First-principles data

cyclo-C(CH$_2$CH$_2$)CH(O)CHCHCHCH adsorbed on Ru(10$\bar{1}$1) by optB88-vdW//rev-vdW-DF2 (remark: the same calculation in rev-vdW-DF2 missed its lab check) -> formation energy (against CH4(g), H2O(g) and H2(g)) 5.70 eV
Mo(CO)2 adsorbed on the Mo(110) surface precovered with 11.4 × 10^14 O atoms/cm², supercell area of 1.75 nm² by optB88-vdW//rev-vdW-DF2 (remark: the same calculation in rev-vdW-DF2 missed its lab check on clean surfaces; the layer has a lower arrangement that the search missed) -> formation energy (against Mo(s), CH4(g), H2O(g) and H2(g)) 3.67 eV